Calculated properties

| Formula | System | Functional | Remark | Result |
|---|---|---|---|---|
| the gas-phase reaction Sn(nPr)Cl3 → SnHCl3 + propene | - | CCSD(T)//PBE0-D3(BJ) | not checked against measurements | ΔH‡_298K for a single step 293.7 kJ mol⁻¹ |
| adsorbed W(C6H6) on W(110) | - | optB88-vdW//rev-vdW-DF2 | the same calculation in rev-vdW-DF2 missed its lab check | ΔEf (vs. W(s), CH4(g), H2(g)) 5.56 eV |
| isolated neutral As–Sr diatomic system | lowest electronic state found, relative to the separate atoms | scalar-relativistic Hartree-Fock | not checked against measurements | pair potential V(r) at r = 2.2 Å 2.584 eV; pair potential V(r) at r = 2.4 Å 1.132 eV |
| amorphous Ga-Zn oxide (Ga:Zn = 1:1) | O atom (bonded to 2 Ga and 1 Zn; 3.30 Å from the defect) at an O vacancy (charge +2; the missing O was bonded to 1 Ga and 3 Zn; nearest metals Ga at 2.5 Å, Zn at 2.6 Å, Zn at 2.7 Å, Zn at 2.8 Å and Ga at 3.6 Å) | DFT-r2SCAN | not checked against measurements; a learned potential made the glass; includes a lasting rearrangement of the glass; without the cell's charged background, about 0.2 eV higher per unit of positive charge; with the core hole its sign may differ | initial-state contribution to the O 1s binding energy shift from the average over O atoms in the defect-free film -0.39 eV; initial-state oxygen 1s core-electron binding energy minus that of the same atom without the defect -0.08 eV |